Task: estimate the transition-state theory on ωB97M-V//r2SCAN+rVV10 result for the reaction O-H* + HfCl4 → O-HfCl3* + HCl on hydroxylated hexagonal La2O3(0001), with 10.0 OH per nm² (1.20 nm² cell, gas at 10 Pa) (remark: r2SCAN+rVV10 missed its lab check on sticking probabilities; a higher saddle may lie on the way; includes a rearrangement of the surface; other bonds change too; the saddle may be that of another motion; the slab has a lower form; the surface has many forms, and lower ones may exist).
Answer: common logarithm of the forward reaction rate coefficient (per second, from the adsorbed state) at 250 °C 1.8

Task: estimate the transition-state theory on optB88-vdW//r2SCAN+rVV10 result for the reaction Ru(EtCp)2 → Ru(EtCp)* + EtCp* (Ru(EtCp)2 = bis(ethylcyclopentadienyl)ruthenium) at a full inhibitor layer of butanethiol (bound by BuSH → C4H9S* + ½ H2; 6.1 per nm²), less one molecule per cell, on bare tungsten(110) (1.48 nm² supercell, gas pressure 10 Pa) (remark: not checked against measurements; a structure isn't fully relaxed; from a constrained structure, not a true saddle; the reference layer relaxed to a lower form; with estimated vibrations).
Answer: common logarithm of the forward reaction rate coefficient (per second, from the adsorbed state) at 250 °C -35.3

Task: estimate the transition-state theory on rev-vdW-DF2//r2SCAN+rVV10 result for the reaction ZnEt2 → ZnEt* + Et* (ZnEt2 = diethylzinc) on amorphous HfO2 film surface with an areal OH density of 6.7/nm² (1.19 nm² supercell, gas pressure 10 Pa) (remark: this method missed its lab check on sticking probabilities; one patch of a glass that a learned potential made; with estimated vibrations).
Answer: common logarithm of the forward reaction rate coefficient (per second, from the adsorbed state) at 250 °C 6.0

Q: What does transition-state theory on rev-vdW-DF2//r2SCAN+rVV10 give for the reaction O-H* + Mo(MeCp)(CO)2(NO) → O-Mo(CO)2(NO)* + MeCpH (Mo(MeCp)(CO)2(NO) = dicarbonyl(methylcyclopentadienyl)(nitrosyl)molybdenum) at a full inhibitor layer of acetic acid (bound by AcOH + OH* → C2H3O2* + H2O; 3.4 per nm²) on amorphous SiO2 film surface with an areal OH density of 4.1/nm² (1.45 nm² supercell, gas pressure 10 Pa) (remark: not checked against measurements; one patch of a glass that a learned potential made; the slab has a lower form; with estimated vibrations)?
A: The common logarithm of the forward reaction rate coefficient (per second, from the adsorbed state) at 250 °C is -11.4.

Q: What does transition-state theory on rev-vdW-DF2//r2SCAN+rVV10 give for the reaction HfCp(NMe2)3 → C11H22HfN3* + H* (by C-H scission; HfCp(NMe2)3 = (cyclopentadienyl)tris(dimethylamido)hafnium) on bare (100) face of TiC (1.21 nm² supercell, gas pressure 10 Pa) (remark: this method missed its lab check on sticking probabilities; with estimated vibrations)?
A: The common logarithm of the forward reaction rate coefficient (per second, from the adsorbed state) at 250 °C is 2.9.

Task: estimate the transition-state theory on optB88-vdW//r2SCAN+rVV10 result for the reaction Ru(tmm)(CO)3 → Ru(tmm)(CO)2* + CO* (Ru(tmm)(CO)3 = tricarbonyl(trimethylenemethane)ruthenium) at a full inhibitor layer of aniline (bound by aniline → C6H6N* + ½ H2; 5.4 per nm²), less one molecule per cell, on bare copper(111) (1.48 nm² supercell, gas pressure 10 Pa) (remark: not checked against measurements; a surface atom is drawn up, over an unknown barrier; from a constrained structure, not a true saddle; with estimated vibrations).
Answer: common logarithm of the forward reaction rate coefficient (per second, from the adsorbed state) at 250 °C -16.2

Task: estimate the transition-state theory on HSE06-D3(BJ)//r2SCAN+rVV10 result for the reaction N-H* + Ru(dmbd)(CO)3 → N-Ru(CO)3(dmbd·H)* (Ru(dmbd)(CO)3 = tricarbonyl(2,3-dimethylbutadiene)ruthenium) on β-Si3N4(0001) with 6.0 Si-H and 6.0 NH per nm² (1.50 nm² cell, gas at 10 Pa) (remark: r2SCAN+rVV10 missed its lab check on sticking probabilities; a lower path may exist; with estimated vibrations).
Answer: common logarithm of the forward reaction rate coefficient (per second, from the adsorbed state) at 250 °C -16.4

Task: estimate the transition-state theory on HSE06-D3(BJ)//r2SCAN+rVV10 result for the reaction Ru(tmm)(CO)3 → Ru(tmm)(CO)2* + CO (Ru(tmm)(CO)3 = tricarbonyl(trimethylenemethane)ruthenium) at a full inhibitor layer of pyridine (bound by pyridine → C5H4N* + H*; 2.0 per nm²), less one molecule per cell, on a-MoO3 surface (4.1 OH nm⁻²) representing the native oxide of molybdenum (1.46 nm² supercell, gas pressure 10 Pa) (remark: not checked against measurements; from a constrained structure, not a true saddle; one patch of a glass that a learned potential made; with estimated vibrations).
Answer: common logarithm of the forward reaction rate coefficient (per second, from the adsorbed state) at 250 °C -4.5

Task: estimate the transition-state theory on HSE06-D3(BJ)//r2SCAN+rVV10 result for the reaction WOCl4 → WOCl3* + Cl* at a full inhibitor layer of aniline (bound by aniline + OH* → C6H6N* + H2O; 4.5 per nm²) on amorphous Al2O3 film surface with an areal OH density of 7.2/nm² (1.11 nm² supercell, gas pressure 10 Pa) (remark: not checked against measurements; from a constrained structure, not a true saddle; its electronic state is in doubt; one patch of a glass that a learned potential made; the slab has a lower form; with estimated vibrations).
Answer: common logarithm of the forward reaction rate coefficient (per second, from the adsorbed state) at 400 °C -19.5

Q: What does transition-state theory on rev-vdW-DF2//r2SCAN+rVV10 give for the reaction [C5H7O2]* + TiCl4 → Cl* + [C5H7O2]TiCl3* at a full inhibitor layer of acetylacetone (enol) (bound by Hacac → C5H7O2* + ½ H2; 3.4 per nm²), less one molecule per cell, on bare (100) face of TiN (1.78 nm² supercell, gas pressure 10 Pa) (remark: not checked against measurements; from a constrained structure, not a true saddle; the adsorbed precursor is ionized, so this holds only at about one per cell; the top may be a constrained point on the way into the layer; with estimated vibrations)?
A: The common logarithm of the forward reaction rate coefficient (per second, from the adsorbed state) at 250 °C is 6.1.

Q: What does transition-state theory on rev-vdW-DF2//r2SCAN+rVV10 give for the reaction O-[C6H11]* + Ru(EtCp)2 → O-Ru(EtCp)* + [C6H11]EtCp (Ru(EtCp)2 = bis(ethylcyclopentadienyl)ruthenium) at a full inhibitor layer of 3-hexyne (bound by hexyne + H* → C6H11*; 2.8 per nm²), less one molecule per cell, on Cu2O(100) with 5.6 bridging OH/nm² (model of native copper oxide) (1.43 nm² supercell, gas pressure 10 Pa) (remark: not checked against measurements; from a constrained structure, not a true saddle; with estimated vibrations)?
A: The common logarithm of the forward reaction rate coefficient (per second, from the adsorbed state) at 250 °C is -23.5.

Task: estimate the transition-state theory on optB88-vdW//r2SCAN+rVV10 result for the reaction Hf(NMe2)4 → Hf(NMe2)3* + NMe2* (Hf(NMe2)4 = tetrakis(dimethylamido)hafnium) at a full inhibitor layer of aniline (bound by aniline + OH* → C6H6N* + H2O; 4.9 per nm²) on wurtzite ZnO(0001) surface hydroxylated with 5.6 OH/nm² at bridging sites (1.44 nm² supercell, gas pressure 10 Pa) (remark: not checked against measurements; from a constrained structure, not a true saddle; the polar slab has an unscreened field; with estimated vibrations).
Answer: common logarithm of the forward reaction rate coefficient (per second, from the adsorbed state) at 250 °C -71.9

Q: What does transition-state theory on optB88-vdW//r2SCAN+rVV10 give for the reaction [C2H5S]* + Hf(NMe2)4 → NMe2* + [C2H5S]Hf(NMe2)3 (Hf(NMe2)4 = tetrakis(dimethylamido)hafnium) at a full inhibitor layer of diethyl disulfide (bound by Et2S2 → 2 C2H5S*; 2.5 per nm²) on bare Ru(0001) (1.57 nm² cell, gas at 10 Pa) (remark: not checked against measurements; from a constrained structure, not a true saddle; with estimated vibrations)?
A: The common logarithm of the forward reaction rate coefficient (per second, from the adsorbed state) at 250 °C is -8.1.

Task: estimate the transition-state theory on HSE06-D3(BJ)//r2SCAN+rVV10 result for the reaction HfCp(NMe2)3 → Hf(C5H5)(NMe2)2* + NMe2* (with further changes of bonds; HfCp(NMe2)3 = (cyclopentadienyl)tris(dimethylamido)hafnium) on amorphous InGaZnO4 film surface with an areal OH density of 6.9/nm² (1.16 nm² supercell, gas pressure 10 Pa) (remark: r2SCAN+rVV10 missed its lab check on sticking probabilities; a lower path may exist; crowded by its periodic images; one patch of a glass that a learned potential made; the slab has a lower form; with estimated vibrations).
Answer: common logarithm of the forward reaction rate coefficient (per second, from the adsorbed state) at 250 °C 1.7

Task: estimate the transition-state theory on rev-vdW-DF2//r2SCAN+rVV10 result for the reaction Si-H* + Ru(PhEt)(Et-chd) → Si-Ru(PhEt)(Et-chd·H)* (Ru(PhEt)(Et-chd) = (1-ethyl-1,4-cyclohexadiene)(ethylbenzene)ruthenium) on H-terminated 4H-SiC(0001) (one H per surface Si atom) (0.98 nm² supercell, gas pressure 10 Pa) (remark: this method missed its lab check on sticking probabilities; a lower path may exist; crowded by its periodic images; its electronic state is in doubt; on the hexagonally stacked one of this polytype's two terraces; the path was followed in a higher electronic state; the saddle may be that of another motion; with estimated vibrations).
Answer: common logarithm of the forward reaction rate coefficient (per second, from the adsorbed state) at 250 °C -15.6

Task: estimate the transition-state theory on HSE06-D3(BJ)//r2SCAN+rVV10 result for the reaction Si-H* + MoOCl4 → Si-MoOCl3* + HCl on Si(100)-(2×1), with one NH2 and one H on each dimer, and every NH2 on the same side of the row (1.18 nm² cell, gas at 10 Pa) (remark: r2SCAN+rVV10 missed its lab check on sticking probabilities; an electron probably moves on adsorption; with estimated vibrations).
Answer: common logarithm of the forward reaction rate coefficient (per second, from the adsorbed state) at 250 °C 2.3